Calculated properties

LDA gives GeSi5C5Sn in P3m1, no. 156 (+2.4% biaxial strain in the (0001) plane) a density of electronic states g(E) within roughly 0.4 eV on either side of the Fermi level of 0.165 states/eV per atom.

vdW-DF-cx gives Lu2Ru3Fe3Si4 in P2/m, no. 10 a density of electronic states g(E) within roughly 0.4 eV on either side of the Fermi level of 0.784 states/eV per atom, a spin polarization near the Fermi level of -33.69 % and a largest atomic spin magnetic moment of 1.428 μ_B.

PBEsol predicts that HfZrTi4N6 in P3m1, no. 156 has a density of electronic states g(E) within roughly 0.4 eV on either side of the Fermi level of 0.387 states/eV per atom.

WC gives Ga2AlN2As in P3m1, no. 156 (on the lattice of Ga2AlN2P) a density of electronic states g(E) within roughly 0.4 eV on either side of the Fermi level of 0.111 states/eV per atom.

PBEsol gives Li3Co2AuO6 in C2/m, no. 12 (on the lattice of Li3Co2CuO6) a density of electronic states g(E) within roughly 0.4 eV on either side of the Fermi level of 0.386 states/eV per atom, a spin polarization near the Fermi level of -21.76 % and a largest atomic spin magnetic moment of 0.504 μ_B.

optB88-vdW gives Ba3ZrOsO7 in I4mm, no. 107 (on the lattice of Sr3ZrOsO7) a density of electronic states g(E) within roughly 0.4 eV on either side of the Fermi level of 0.271 states/eV per atom and a largest atomic spin magnetic moment of 0.002 μ_B.

LDA gives Ti6AlSiC4 in P-6m2 (+3% biaxial strain in the (0001) plane) (remark: doubtful: the average over energy may be far from the value at the Fermi level itself, and can even change the other way) a density of electronic states g(E) within roughly 0.4 eV on either side of the Fermi level of 0.327 states/eV per atom.

SCAN gives LuLaIr6B4 in P6/mmm, no. 191 (+3% uniaxial strain along [0001]) a density of electronic states g(E) within roughly 0.4 eV on either side of the Fermi level of 0.351 states/eV per atom.

LAK gives TaVN2 in P-6 (-0.75% uniaxial strain along [1-100]) (remark: doubtful) a density of electronic states g(E) within roughly 0.4 eV on either side of the Fermi level of 0.242 states/eV per atom.

LDA predicts that TiV4Si3 in I4/mcm, no. 140 (+2.4% biaxial strain in the (001) plane) (remark: doubtful: the average over energy may be far from the value at the Fermi level itself, and can even change the other way) has a density of electronic states g(E) within roughly 0.4 eV on either side of the Fermi level of 0.787 states/eV per atom.

PBEsol gives WGeSi in Cm, no. 8 (-1.6% uniaxial strain along [001]) a density of electronic states g(E) within roughly 0.4 eV on either side of the Fermi level of 0.193 states/eV per atom, a strain-induced change in total energy of 4.690 meV atom⁻¹ and a σ_uniaxial (tensile > 0) of -6.620 GPa.

PBEsol predicts that Y3Ni13B2 in P6/mmm (at 3 GPa) has a density of electronic states g(E) within roughly 0.4 eV on either side of the Fermi level of 0.760 states/eV per atom, a spin polarization near the Fermi level of -10.78 % and a largest atomic spin magnetic moment of 0.183 μ_B.

MS2 gives W2CrO9 in P4/mmm, no. 123 a density of electronic states g(E) within roughly 0.4 eV on either side of the Fermi level of 0.410 states/eV per atom and a largest atomic spin magnetic moment of 1.437 μ_B.

r2SCAN predicts that In4B4As3Sb5 in Pmm2, no. 25 (+0.75% uniaxial strain along [100]) has a density of electronic states g(E) within roughly 0.4 eV on either side of the Fermi level of 0.144 states/eV per atom, a strain-induced change in total energy of 0.291 meV atom⁻¹ and a σ_uniaxial (tensile > 0) of 0.559 GPa.

RPBE predicts that Pt2NiAg2Cu7 in Pmm2, no. 25 (+2% biaxial strain in the (001) plane, other dimensions held) has a density of electronic states g(E) within roughly 0.4 eV on either side of the Fermi level of 0.465 states/eV per atom.

LDA gives ordered NiSi0.25Ge0.75 in Pmn21, no. 31 (+1% uniaxial strain along [001]) a density of electronic states g(E) within roughly 0.4 eV on either side of the Fermi level of 0.294 states/eV per atom, a strain-induced change in total energy of 0.590 meV atom⁻¹ and a σ_uniaxial (tensile > 0) of 1.541 GPa.

PBE gives Pt2NCl in P42 (on the lattice of Pd2NCl) a density of electronic states g(E) within roughly 0.4 eV on either side of the Fermi level of 0.531 states/eV per atom.

PBEsol gives NiCu7In4 in P-3m1, no. 164 (at 12 GPa) a density of electronic states g(E) within roughly 0.4 eV on either side of the Fermi level of 0.246 states/eV per atom.

PBEsol gives ordered Zr0.5Ti0.5Si in Pm, no. 6 a density of electronic states g(E) within roughly 0.4 eV on either side of the Fermi level of 0.367 states/eV per atom.

LDA gives Ta2Nb2CrWN6 in P-6, no. 174 (remark: doubtful) a density of electronic states g(E) within roughly 0.4 eV on either side of the Fermi level of 0.517 states/eV per atom.

PBE gives CoFe2O4 in Fd-3m, no. 227 (+1.5% biaxial strain in the (001) plane) a density of electronic states g(E) within roughly 0.4 eV on either side of the Fermi level of 0.718 states/eV per atom, a spin polarization near the Fermi level of -93.66 % and a largest atomic spin magnetic moment of 2.197 μ_B.

LDA (VWN) predicts that Mg5Zn in P2/m, no. 10 (remark: doubtful) has a density of electronic states g(E) within roughly 0.4 eV on either side of the Fermi level of 0.353 states/eV per atom.

PBEsol gives ThCu4Al8 in I4/mmm, no. 139 a density of electronic states g(E) within roughly 0.4 eV on either side of the Fermi level of 0.398 states/eV per atom, a G_VRH of 55.35 GPa, a modulus of elasticity (Hill average) of 142.6 GPa, a C11 of 198.4 GPa, a C12 of 70.19 GPa and a C13 of 73.73 GPa.

r2SCAN gives HfMn3Fe3SiGe5 in P2, no. 3 (+1.6% biaxial strain in the (100) plane, other dimensions held) a density of electronic states g(E) within roughly 0.4 eV on either side of the Fermi level of 0.487 states/eV per atom, a spin polarization near the Fermi level of 6.42 % and a largest atomic spin magnetic moment of 2.862 μ_B.

r2SCAN predicts that Nb3WO8 in Cmmm, no. 65 (at 12 GPa) has a density of electronic states g(E) within roughly 0.4 eV on either side of the Fermi level of 0.400 states/eV per atom.

optB88-vdW predicts that HfZrMoN3 in P3m1, no. 156 (+1.2% biaxial strain in the (0001) plane) has a density of electronic states g(E) within roughly 0.4 eV on either side of the Fermi level of 0.422 states/eV per atom.

PBE+U gives MoV3O8 in Cm, no. 8 (at 3 GPa) a density of electronic states g(E) within roughly 0.4 eV on either side of the Fermi level of 0.311 states/eV per atom.

PBE+D3(BJ) predicts that NbMo3Se8 in Pmm2, no. 25 (-1.5% biaxial strain in the (001) plane) (remark: doubtful) has a density of electronic states g(E) within roughly 0.4 eV on either side of the Fermi level of 0.276 states/eV per atom.

PBE predicts that BaLaLi10 in Pmmm, no. 47 has a density of electronic states g(E) within roughly 0.4 eV on either side of the Fermi level of 0.839 states/eV per atom.

PBE gives BaSr2Ta3O9 in Cmmm (on the lattice of BaSr2Ru3O9) a density of electronic states g(E) within roughly 0.4 eV on either side of the Fermi level of 0.214 states/eV per atom.

PBE predicts that In3Na5O4 in Pmm2 (+0.5% uniaxial strain along [010]) (remark: doubtful) has a density of electronic states g(E) within roughly 0.4 eV on either side of the Fermi level of 0.128 states/eV per atom.

PBEsol predicts that cubic SiAs2 has a density of electronic states g(E) within roughly 0.4 eV on either side of the Fermi level of 0.189 states/eV per atom.